{"compound": "scheelite-type NaErW2O8", "space_group": "I-4", "method": "r2SCAN", "m_e* (DOS) [mₑ]": 4.6, "effective DOS N_c (T = 300 K) [cm⁻³]": 2.5e+20, "energy difference between the first and second conduction bands [eV]": 0.46, "effective mass of holes [mₑ]": 3.5, "DOS effective mass m*_DOS (holes) [mₑ]": 7.6, "hole effective density of states (Nv) at 300 K [cm⁻³]": 5.2e+20}
{"compound": "rock-salt KCl", "space_group": "Fm-3m", "method": "r2SCAN+rVV10", "m_e* (DOS) [mₑ]": 0.45, "effective DOS N_c (T = 300 K) [cm⁻³]": 7.5e+18, "energy difference between the first and second conduction bands [eV]": 2.96, "effective mass of holes [mₑ]": 3.5, "DOS effective mass m*_DOS (holes) [mₑ]": 6.9, "hole effective density of states (Nv) at 300 K [cm⁻³]": 4.6e+20}
{"compound": "CaAg2(CO3)2", "space_group": "P-3", "method": "r2SCAN+rVV10", "m_e* (DOS) [mₑ]": 0.66, "effective DOS N_c (T = 300 K) [cm⁻³]": 1.4e+19, "energy difference between the first and second conduction bands [eV]": 2.18, "effective mass of holes [mₑ]": 3.1, "DOS effective mass m*_DOS (holes) [mₑ]": 11, "hole effective density of states (Nv) at 300 K [cm⁻³]": 8.8e+20}
{"compound": "Ca2LaGeS4Cl3", "space_group": "Cmc21", "method": "r2SCAN", "m_e* (DOS) [mₑ]": 1.3, "effective DOS N_c (T = 300 K) [cm⁻³]": 3.8e+19, "energy difference between the first and second conduction bands [eV]": 0.34, "effective mass of holes [mₑ]": 4.1, "DOS effective mass m*_DOS (holes) [mₑ]": 6.4, "hole effective density of states (Nv) at 300 K [cm⁻³]": 4e+20}